(201) Yb₂MgSi₂ surface [#127], terminated by Si over Yb by r2SCAN -> site-projected magnetic moment of the outermost Yb atoms 0.12 Bohr magnetons
Mo0.923Si0.077S2 [R3m], random alloy by r2SCAN+rVV10 -> E_f -0.90 eV per atom
(101) Cs₄TlSbCl₁₂ surface [#141], terminated by half a plane of Cs₂Cl₂ over TlCl₄, from the bulk band edges by HSE06 -> ionization potential 7.19 eV
CuMgVO4 [Cmcm], Mg on Cu's site, in the growth that favours it most by r2SCAN with HSE06 band edges (remark: further charges may be stable) -> defect formation enthalpy with the Fermi energy at midgap 1.08 eV
r-BS [R-3m], N on S's site, in the growth that favours it most by r2SCAN+rVV10 with HSE06 band edges -> defect formation enthalpy with the Fermi energy at midgap 1.86 eV
monoclinic Ga₂O₃, Li–Be defect pair (Liᵢ–Be(Ga)) by PBE0 -> transition level ε(+/0) measured from the VBM 0.91 eV
(001) ordered AgAlTe₁.₅S₀.₅ surface [#5], terminated by Te over Al and, on the other side, terminated by Ag over Te by r2SCAN+rVV10 -> average surface energy 0.48 J/m^2, isotropic part of the mean tensile surface stress 0.2 N/m
(100) MnCoAl₂ surface [#123], terminated by half a plane of Al over MnCo by r2SCAN -> E_vac − E_F 4.08 eV
(010) YB₃O₆ surface [#72], terminated by B over O by r2SCAN -> scalar surface stress ½ Tr f (positive if tensile) -0.3 N/m
Ca5Bi3F [I4/mcm], O on F's site by r2SCAN+rVV10 with HSE06 band edges -> transition level ε(0/-) measured from the VBM 0.01 eV, transition level ε(0/-) measured down from the CBM 0.42 eV
columbite-type MgNb₂O₆, Mg-site Al, at the chemical potential limit most favorable to the defect by r2SCAN with HSE06 band edges (remark: further charges may be stable) -> defect formation enthalpy with the Fermi energy at midgap -1.24 eV
ordered Mg₀.₅Cd₀.₅Te₀.₅Se₀.₅ [#160] by r2SCAN+rVV10 with HSE06 band edges -> p-type pinning level above the valence band edge -0.39 eV, E_C − E_F at the n-type dopability limit -0.14 eV